Task: estimate the DFT-r2SCAN result for RuRhPdPt in P4mm.
Answer: Im ε_inter at ħω = 3 eV 16 and Im ε_inter at ħω = 5 eV 4.3

Q: What does DFT-r2SCAN give for LaCuZn2 in Cmcm?
A: The Im ε_inter at ħω = 3 eV is 12 and the Im ε_inter at ħω = 5 eV is 7.0.

Q: What does DFT-r2SCAN give for Sc6IrP2 in P-62m?
A: The Im ε_inter at ħω = 0.5 eV is 52, the Im ε_inter at ħω = 0.75 eV is 36, the Im ε_inter at ħω = 1 eV is 24, the Im ε_inter at ħω = 1.25 eV is 26, the Im ε_inter at ħω = 1.5 eV is 27 and the Im ε_inter at ħω = 2 eV is 12.

Task: estimate the DFT-r2SCAN result for Nb6RhGa in Pm-3.
Answer: Im ε_inter at ħω = 0.5 eV 114, Im ε_inter at ħω = 0.75 eV 61, Im ε_inter at ħω = 1 eV 70, Im ε_inter at ħω = 1.25 eV 65, Im ε_inter at ħω = 1.5 eV 53 and Im ε_inter at ħω = 2 eV 32

Task: estimate the DFT-r2SCAN result for MnNiP4 in P2/m.
Answer: Im ε_inter at ħω = 0.5 eV 0.48, Im ε_inter at ħω = 0.75 eV 5.4, Im ε_inter at ħω = 1 eV 9.8, Im ε_inter at ħω = 1.25 eV 15, Im ε_inter at ħω = 1.5 eV 24 and Im ε_inter at ħω = 2 eV 25

Task: estimate the DFT-r2SCAN result for CaY2Pd2 in P4/mbm.
Answer: Im ε_inter at ħω = 3 eV 7.2 and Im ε_inter at ħω = 5 eV 5.9

Task: estimate the DFT-r2SCAN result for Nb2VPt in P4_2/mmc.
Answer: Im ε_inter at ħω = 3 eV 18 and Im ε_inter at ħω = 5 eV 12

Q: What does DFT-r2SCAN give for IrPtZn6 in Pmm2?
A: The Im ε_inter at ħω = 0.5 eV is 59, the Im ε_inter at ħω = 0.75 eV is 42, the Im ε_inter at ħω = 1 eV is 35, the Im ε_inter at ħω = 1.25 eV is 28, the Im ε_inter at ħω = 1.5 eV is 23 and the Im ε_inter at ħω = 2 eV is 18.

Q: What does DFT-r2SCAN give for Mg2NbPd3 in P4/mmm?
A: The Im ε_inter at ħω = 0.5 eV is 69, the Im ε_inter at ħω = 0.75 eV is 53, the Im ε_inter at ħω = 1 eV is 41, the Im ε_inter at ħω = 1.25 eV is 30, the Im ε_inter at ħω = 1.5 eV is 27 and the Im ε_inter at ħω = 2 eV is 15.

Task: estimate the DFT-r2SCAN result for BaPt6Ga12 in R-3m.
Answer: Im ε_inter at ħω = 3 eV 16 and Im ε_inter at ħω = 5 eV 7.9

Task: estimate the r2SCAN+rVV10 result for BaPdZrSe3 in P2_1/m.
Answer: Im ε_inter at ħω = 3 eV 7.4 and Im ε_inter at ħω = 5 eV 8.6

Q: What does DFT-r2SCAN give for Y2RhAuIn4 in Amm2?
A: The Im ε_inter at ħω = 3 eV is 14 and the Im ε_inter at ħω = 5 eV is 7.0.